Computed values

crystal & space group & case & theory & remark & result \\
\hline
cubic intermetallic NbAgCo$_{4}$ & F$\bar{4}$3m, #216 & - & r²SCAN & doubtful & E$_{f}$ 0.1 eV/atom \\
Cd7S4Se3 & Imm2 & - & PET-MAD-S 1.6 (machine-learned potential) & - & bulk modulus B$_{0}$ 55 GPa \\
rhombohedral CoIr$_{3}$Sb$_{4}$Se$_{3}$Te & R3, #146 & - & r²SCAN & - & calculated energy band gap 0.8 eV \\
tetragonal ordered Ba$_{0.8}$Ca$_{0.2}$Te & I4/mmm, #139 & +2.4% equibiaxial strain in (110) & PBEsol+D3(BJ) & - & calculated energy band gap 1.5 eV \\
tetragonal Cu$_{2}$GeTe$_{4}$Zn & I$\bar{4}$2m, #121 & -4.5% uniaxial deformation along [110], cell otherwise fixed & MACE-MPA-0 (machine-learned potential) & - & frequency of the lowest Γ-point optical mode (negative values denote imaginary frequencies) 44.31 cm⁻¹ \\
cubic B$_{3}$InN$_{4}$ & P$\bar{4}$3m, #215 & - & HSE06@PBE & - & calculated direct band gap 4.696 eV \\
L21 Au$_{2}$InY & - & - & HSE & - & E$_{f}$ -0.8 eV/atom \\
K2PdH6 & Fm-3m & - & sX-LDA & - & calculated energy band gap 3.6 eV \\
Ag2HgGeS2Te2 & Fmm2 & - & GGA-PBEsol & - & DOS near E$_{F}$ (about ±0.2 eV) 0.099 states/eV per atom \\
orthorhombic cesium calcium sulfide Cs$_{2}$CaS$_{2}$ & Ibam, #72 & - & DFT-LDA & doubtful: it includes the strain energy of another functional's geometry & E$_{f}$ -1.6 eV/atom \\
TaW2Ti & Pm & - & PBEsol+DMFT & - & largest lasting magnetic moment of any d shell in the paramagnetic regime 0.188 Bohr magnetons; largest unscreened (instantaneous) d-shell local moment 1.603 Bohr magnetons; mass enhancement m*/m 1.081 \\
Cs2AuAs & Cmcm & -0.75% biaxial strain in the (001) plane & DFT-LDA & doubtful: it relaxed to a cell whose proportions differ from the given one's by over 8% & strain energy per atom 0.644 meV atom⁻¹; average in-plane stress (tensile positive) -0.440 GPa \\
La2Co2PbSi & P4mm & on the lattice of La2Co2GeSi & r²SCAN & - & frequency of the lowest Γ-point optical mode (negative values denote imaginary frequencies) 80.53 cm⁻¹ \\
monoclinic intermetallic Ag$_{4}$AuSn & C2, #5 & - & PET-OMat-S (machine-learned potential) & - & E$_{f}$ -0.1 eV/atom \\
trigonal intermetallic Pt$_{3}$Au$_{2}$ & P$\bar{3}$m1, #164 & - & GGA-PBEsol & - & frequency of the lowest Γ-point optical mode (negative values denote imaginary frequencies) 26.55 cm⁻¹ \\
tetragonal BeGeTe$_{4}$Zn & I$\bar{4}$, #82 & - & HSE & - & density ρ 5.440 g/cc; average distance from each atom to its closest neighbor 2.507 Å; lattice constant a 5.909 Å; cell parameter along the c axis 11.50 Å; mean distance between the zinc site and the 4 closest atoms 2.675 Å \\